Computed values

Task: estimate the optB88-vdW on rev-vdW-DF2 geometries result for an ordered monolayer of the sulfonic acid C4H10O3S (R-SO3H → RSO3* + ½ H2, R = butyl) on clean Ni(111) (4.81 × 10¹⁴ molecules/cm², 1 per cell) (remark: not checked against measurements; uncertain by about 0.2 μB).
Answer: change in the ferromagnetic slab's spin moment on coating 0.2 μB per molecule

Task: estimate the optB88-vdW on rev-vdW-DF2 geometries result for an ordered monolayer of the carboxylic acid C13H10O2 (R-COOH → RCOO* + ½ H2, R = biphenyl-4-yl) on clean Co(0001) (3.81 × 10¹⁴ molecules/cm², 2 per cell) (remark: not checked against measurements; uncertain by about 0.2 μB).
Answer: change in the ferromagnetic slab's spin moment on coating -0.1 μB per molecule